MACE-MPA-0 (machine-learned potential) predicts that Pd5Ni7 (Cmmm, #65) has a volume of 13.0 Å³/atom. DFT-HSE06 gives NbW2MoS8 (P3m1, #156) (-1.2% uniaxial strain along [1-100]) a calculated band gap of 0.00 eV. HISS predicts that GdCoPbSi2 (Aem2, #39) has a net magnetic moment of 1.37 μB/atom. DFT-PBEsol gives Ca6CrSO7 (F-43m) a largest spin moment on one atom of 1.817 μB, a Poisson's ratio (Hill average) of 0.256, a longitudinal speed of sound in a polycrystal of 7.393 km/s, a transverse speed of sound in a polycrystal of 4.232 km/s and an elastic Debye temperature of 569.6 K.